DFT results

- Sn₄PbGeS₂Te₄ (space group Cm): r²SCAN compression modulus 28 GPa
- Zr₄V₄Al₃Ga (space group Amm2): PET-OMAD-S (machine-learned potential) (remark: without LO-TO splitting) top zone-centre optical mode 365 cm^-1
- Cu₂CdSnSeTe₃ (space group Cm), +1.5% uniaxial deformation along [010]: r²SCAN (remark: without LO-TO splitting) top zone-centre optical mode 203 cm^-1
- Ga₄AlAsSb₄ (space group R3m): HSE formation energy -0.28 eV atom⁻¹
- PtPdNi₂Si₂ (space group P4mm), +1.6% uniaxial deformation along [001]: HSE density of states within about 0.2 eV of the Fermi energy 0.109 states/eV per atom, strain-induced change in total energy 2.620 meV/atom, uniaxial normal stress (compression negative) 4.313 GPa
- Sr3AsSb (space group Pmmn): DFT-LDA volume 33.3 Å³ per atom
- YCuAu₄ (space group R3m): HSE density of states within about 0.2 eV of the Fermi energy 0.471 states/eV per atom
- KTlTeSe₄ (space group Cm), +2.4% (001) biaxial strain: GGA-PBEsol volume 29.4 Å³ per atom
- CsK2InCl4 (space group P2/m): TASK calculated band gap E_g 5.38 eV
- Mg₄STe₃ (space group Pmn2₁): DFT-LDA orientationally averaged effective hole mass (harmonic average) 0.778 mₑ
- cubic BAs (space group F-43m), strained +1.12% in shear between [110] and [001]: GGA-PBEsol strain-induced change in total energy 0.796 meV/atom, shearing stress 1.680 GPa
- AgMnInTe₃ (space group P1): GGA-PBEsol net magnetic moment μ 0.00 Bohr magnetons per atom